Calculations on an O atom (of a hydroxyl; neighbours Ga at 1.90 Å (which has 3 O), Zn at 1.95 Å (4 O); H at 0.988 Å; 0.99 Å from the defect) at interstitial H (charge -1; as a hydroxyl; nearest metals Ga at 2.3 Å, Zn at 2.5 Å, Ga at 2.7 Å, Zn at 2.8 Å and Ga at 2.9 Å) in amorphous GaZnO_x (Ga/Zn = 2/1) with r²SCAN (remark: such values missed their lab check; a learned potential made the glass; metals trap two of the electrons) yield a quadrupole coupling C_Q of ¹⁷O of 5.92 MHz and a field-gradient asymmetry η of 0.68. With r²SCAN, we obtain for an O atom (bonded to 2 Ga and 1 Zn; 3.60 Å from the defect) at an O vacancy (charge +2; the missing O was bonded to 1 In and 3 Zn; nearest metals Zn at 2.0 Å, Zn at 2.5 Å, In at 2.5 Å, Zn at 2.9 Å and Zn at 3.2 Å) in a-InGaZnO<sub>4</sub> at a low density of 4.75 g/cm³ (remark: such values missed their lab check; a learned potential made the glass) a quadrupole coupling C_Q of ¹⁷O of 5.02 MHz and a field-gradient asymmetry η of 0.74. With LAK on r2SCAN geometries, we obtain for an O atom (bonded to 4 In; 3.46 Å from the defect) at an O vacancy (charge 0; the missing O was bonded to 4 In; nearest metals In at 1.9 Å, In at 1.9 Å, In at 2.3 Å, In at 2.4 Å and In at 3.8 Å) in amorphous InZnO_x (In/Zn = 5/1) (remark: such values missed their lab check; a learned potential made the glass; it may ionize in a larger cell) a quadrupole coupling C_Q of ¹⁷O of 2.67 MHz. With r²SCAN, we obtain for an O atom (bonded to 3 In and 1 Ga at 2.00 to 2.19 Å) in a-InGaZnO (In:Ga:Zn = 3:2:1) (quenched, defect-free, sample ID 6) (remark: such values missed their lab check; a learned potential made the glass; the sign means little, as η is near 1) a quadrupole coupling C_Q of ¹⁷O of 3.24 MHz and a field-gradient asymmetry η of 0.91. With r²SCAN, we obtain for an O atom (bonded to 1 Ga and 2 Zn at 1.83 to 2.02 Å) in amorphous Ga-Zn oxide (Ga:Zn = 1:5) (defect-free, quenched sample 6) (remark: such values missed their lab check; a learned potential made the glass; the sign means little, as η is near 1) a quadrupole coupling C_Q of ¹⁷O of -3.82 MHz and a field-gradient asymmetry η of 0.91. With LAK on r2SCAN geometries, we obtain for an O atom (bonded to 3 Ga; 3.06 Å from the defect) at an O vacancy (charge +2; the missing O was bonded to 4 Ga; nearest metals Ga at 2.2 Å, Ga at 2.3 Å, Ga at 3.1 Å, Ga at 3.1 Å and Ga at 3.1 Å) in amorphous InGaO_x (In/Ga = 1/5) (remark: such values missed their lab check; a learned potential made the glass; includes a lasting rearrangement of the glass) a quadrupole coupling C_Q of ¹⁷O of 3.93 MHz. Calculations on an O atom (bonded to 2 Ga and 1 Zn at 1.80 to 1.98 Å) in amorphous GaZnO_x (Ga/Zn = 1/2) (quenched, defect-free, sample ID 3) with r²SCAN (remark: such values missed their lab check; a learned potential made the glass) yield a quadrupole coupling C_Q of ¹⁷O of 4.32 MHz and a field-gradient asymmetry η of 0.87. Calculations on an O atom (bonded to 2 In and 2 Zn; 3.46 Å from the defect) at an O vacancy (charge +2; the missing O was bonded to 2 In and 2 Zn; nearest metals Zn at 1.7 Å, In at 2.2 Å, In at 2.3 Å, Zn at 2.9 Å and Zn at 3.2 Å) in amorphous InZnO_x (In/Zn = 1/2) with HSE06 on r2SCAN geometries (remark: such values missed their lab check; a learned potential made the glass) yield a quadrupole coupling C_Q of ¹⁷O of -2.88 MHz. Calculations on an O atom (bonded to 3 In at 2.01 to 2.15 Å) in a-InGaZnO (In:Ga:Zn = 3:1:1) (quenched, defect-free, sample ID 5) with HSE06 on r2SCAN geometries (remark: such values missed their lab check; a learned potential made the glass) yield a quadrupole coupling C_Q of ¹⁷O of 4.98 MHz. With HSE06 on r2SCAN geometries, we obtain for an O atom (bonded to 2 In and 1 Ga; 2.84 Å from the defect) at interstitial H (charge +1; as a hydroxyl; nearest metals In at 2.3 Å, Ga at 2.4 Å, Ga at 2.7 Å, In at 3.0 Å and In at 3.2 Å) in amorphous InGaO_x (In/Ga = 2/1) (remark: such values missed their lab check; a learned potential made the glass) a quadrupole coupling C_Q of ¹⁷O of 5.97 MHz. Calculations on an O atom (bonded to 1 In, 1 Ga and 1 Zn; 2.76 Å from the defect) at an O vacancy holding two H (charge 0; as two H on metals; the missing O was bonded to 1 In, 1 Ga and 2 Zn; nearest metals Ga at 1.6 Å, Zn at 1.9 Å, In at 2.5 Å, Zn at 2.7 Å and Zn at 3.4 Å) in a-InGaZnO (In:Ga:Zn = 4:2:3) with LAK on r2SCAN geometries (remark: such values missed their lab check; a learned potential made the glass) yield a quadrupole coupling C_Q of ¹⁷O of 5.69 MHz. With HSE06 on r2SCAN geometries, we obtain for an O atom (bonded to 3 Ga at 1.82 to 1.99 Å) in a-InGaZnO (In:Ga:Zn = 1:4:1) (quenched, defect-free, sample ID 7) (remark: such values missed their lab check; a learned potential made the glass) a quadrupole coupling C_Q of ¹⁷O of 4.06 MHz.